| compound | case | method | remark | isotropic ¹¹⁹Sn hyperfine coupling constant A_iso [MHz] | anisotropic ¹¹⁹Sn hyperfine coupling constant b (A∥ = a + 2b) [MHz] |
|---|---|---|---|---|---|
| rutile tin dioxide | substitutional Zn impurity at the Sn site complexed with a H interstitial defect (Zn_{Sn}–H_{i}), charge 0, spin 1/2, about C1 symmetry, nucleus: Sn with 6 O at 2.01 to 2.07 Å, 4.72 Å from the atom with the most spin | HSE06 | the isotropic part lacks core polarization | 13.2 | 0.32 |